Simulation summary

HSE06@PBE run on hexagonal lanthana (No. 164), neutral missing oxygen atom (6-fold site), 30-atom cell finished: calculated widest gap near the Fermi level = 4.038 eV, calculated gap between filled and empty levels = 1.150 eV [measured: undoped La2O3 (hexagonal, P-3m1): band gap = 5.8 eV]
DFT (PBEsol) run on Cs3La3Si2I4 (No. 9), calcium substituting for lanthanum (site 1 of 3), 1 in 6 finished: calculated widest gap near the Fermi level = 0.630 eV, calculated gap between filled and empty levels = 0.000 eV
HSE06@PBE run on potassium selenide (No. 139), phosphorus substituting for selenium, under +1.5% of biaxial strain in the (001) plane, 1 in 8 (remark: doubtful) finished: calculated widest gap near the Fermi level = 1.258 eV
DFT (PBEsol) run on ZnCr2O2Se2 (Cm) finished: calculated widest gap near the Fermi level = 0.208 eV, calculated gap between filled and empty levels = 0.208 eV